{"compound": "MgCoZn12", "space_group": "C2/m", "method": "DFT (r2SCAN)", "shear modulus [GPa]": 40.7, "Young's modulus of elasticity [GPa]": 107, "Poisson ratio": 0.31, "D_calc [g/cm3]": 7.23, "inverse volume compressibility [GPa]": 88.7, "universal elastic anisotropy index": 1.3}
{"compound": "C14H26MgO20S2", "space_group": "P-1", "method": "r2SCAN+rVV10", "electron m* (∥ b) [m0]": 8.9, "me* (10° from a*) [m0]": 45}